Calculated properties

| Formula | System | Method | Remark | Result |
|---|---|---|---|---|
| a-SiO2 slab with 4.1 surface OH per nm² | MoCl5 adsorbed on a full inhibitor layer of 1,2,4-triazole (bound by triazole + OH* → C2H2N3* + H2O; 3.4 per nm²), A = 1.45 nm² per cell | transition-state theory on HSE06-D3(BJ)//r²SCAN+rVV10 | not checked against measurements; one patch of a glass that a learned potential made; the slab has a lower form; with estimated vibrations | E_a(molecular desorption, 400 °C) in the Arrhenius rate law 1.45 eV; 250 °C rate constant for desorption as the intact molecule, as log10(k/s⁻¹) 4.6; 400 °C rate constant for desorption as the intact molecule, as log10(k/s⁻¹) 7.7; 550 °C rate constant for desorption as the intact molecule, as log10(k/s⁻¹) 9.7 |
| a-HfO2 slab with 6.7 surface OH per nm² | bis(cyclopentadienyl)dimethylhafnium adsorbed on a full inhibitor layer of (dimethylamino)trimethylsilane (bound by SiMe3(NMe2) + H* → SiC3H9* + C2H7N; 2.5 per nm²), less one molecule per cell,, A = 1.19 nm² per cell | transition-state theory on optB88-vdW//r²SCAN+rVV10 | not checked against measurements; one patch of a glass that a learned potential made; with estimated vibrations | E_a(molecular desorption, 250 °C) in the Arrhenius rate law 1.17 eV; 150 °C rate constant for desorption as the intact molecule, as log10(k/s⁻¹) 3.9; 250 °C rate constant for desorption as the intact molecule, as log10(k/s⁻¹) 6.6; 350 °C rate constant for desorption as the intact molecule, as log10(k/s⁻¹) 8.3 |
| amorphous Si3N4 with 4.3 NH2 and 4.3 NH per 100 Å² of surface | bis(ethylcyclopentadienyl)ruthenium adsorbed on a full inhibitor layer of butanoic acid (bound by nPrCOOH + NH2* → C4H7O2* + NH3; 4.3 per nm²), A = 1.16 nm² per cell | transition-state theory on HSE06-D3(BJ)//r²SCAN+rVV10 | not checked against measurements; one patch of a glass that a learned potential made; the slab has a lower form; with estimated vibrations | E_a(molecular desorption, 250 °C) in the Arrhenius rate law 0.70 eV; 150 °C rate constant for desorption as the intact molecule, as log10(k/s⁻¹) 9.9; 250 °C rate constant for desorption as the intact molecule, as log10(k/s⁻¹) 11.5; 350 °C rate constant for desorption as the intact molecule, as log10(k/s⁻¹) 12.6 |
| W(110) (clean surface) | tetrakis(tert-butoxo)hafnium adsorbed on a full inhibitor layer of trimethoxy(propyl)silane (bound by Si(nPr)(OMe)3 → SiC5H13O2* + CH2O* + ½ H2; 2.0 per nm²), less one molecule per cell,, A = 1.48 nm² per cell | transition-state theory on rev-vdW-DF2//r²SCAN+rVV10 | not checked against measurements; the reference layer relaxed to a lower form; with estimated vibrations | E_a(molecular desorption, 250 °C) in the Arrhenius rate law 0.97 eV; 150 °C rate constant for desorption as the intact molecule, as log10(k/s⁻¹) 9.2; 250 °C rate constant for desorption as the intact molecule, as log10(k/s⁻¹) 11.5; 350 °C rate constant for desorption as the intact molecule, as log10(k/s⁻¹) 13.0 |
| Ru(0001) (clean surface) | butanoic acid adsorbed, A = 1.01 nm² per cell | transition-state theory on rev-vdW-DF2//r²SCAN+rVV10 | this method missed its lab check on desorption | E_a(molecular desorption, 250 °C) in the Arrhenius rate law 0.98 eV; 150 °C rate constant for desorption as the intact molecule, as log10(k/s⁻¹) 5.6; 250 °C rate constant for desorption as the intact molecule, as log10(k/s⁻¹) 7.9; 350 °C rate constant for desorption as the intact molecule, as log10(k/s⁻¹) 9.4; 450 °C rate constant for desorption as the intact molecule, as log10(k/s⁻¹) 10.4 |
| amorphous Al2O3 with 7.2 OH per nm² | H2O adsorbed on a full inhibitor layer of acetic acid (bound by AcOH + OH* → C2H3O2* + H2O; 5.4 per nm²), 1.11 nm² cell | transition-state theory on r²SCAN+rVV10 | this method missed its lab check on layers' densities and losses; one patch of a glass that a learned potential made; the slab has a lower form | E_a(molecular desorption, 250 °C) in the Arrhenius rate law 0.97 eV; log10 of the frequency factor for molecular desorption in s⁻¹ at 250 °C 17.4; 150 °C rate constant for desorption as the intact molecule, as log10(k/s⁻¹) 5.8; 250 °C rate constant for desorption as the intact molecule, as log10(k/s⁻¹) 8.0; 350 °C rate constant for desorption as the intact molecule, as log10(k/s⁻¹) 9.5; 450 °C rate constant for desorption as the intact molecule, as log10(k/s⁻¹) 10.6 |